Simulation summary

According to BEEF-vdW against the same mixture relaxed again, Ba1 Ir3 La5 [P2₁/m] (compare: mixture) has a BEEF-vdW decomposition energy ΔE_d (compound minus competing-phase mixture) of 38 meV per atom.
At the BEEF-vdW against the same mixture relaxed again level, Fe1 Hf1 Si3 [C222₁] (compare: mixture) shows a BEEF-vdW decomposition energy ΔE_d (compound minus competing-phase mixture) of 5 meV per atom.